{"compound": "bare W(110) surface", "system": "reaction C5H13O2Si* → C3H7* + C2H6O2Si* at a full inhibitor layer of trimethoxy(propyl)silane (bound by Si(nPr)(OMe)3 → SiC5H13O2* + CH2O* + ½ H2; 2.0 per nm²), 1.48 nm² surface unit cell", "method": "r2SCAN+rVV10", "remark": "an unconfirmed saddle", "transition-state Bader charge of the reacting W atom [e]": 0.39, "transition-state Bader charge of the reacting Si atom [e]": 1.52, "transition-state Bader charge of the reacting C atom [e]": -0.37}